formula, system, theory, remark, solute segregation energy with respect to the most stable solute site in bulk Mo (negative for attraction) [eV]
O interstitial at the asymmetric Σ17 (1 -5 5)/(-7 -1 1) grain boundary in bcc Mo (misorientation 61.9°), "site ranked 57 of 60 from the most stable by a learned potential, 0.71 solute atoms per nm²", DFT-PBEsol, not checked against measurements, -0.56